DFT results

crystal	space group	functional	result
Bi$_{2}$RhLu$_{6}$	P-62m	DFT (r2SCAN)	magnetic moment 0.33 μ_B/atom
Mg$_{3}$BN$_{3}$	P6$_{3}$/mmc	evGW0	computed band gap 3.51 eV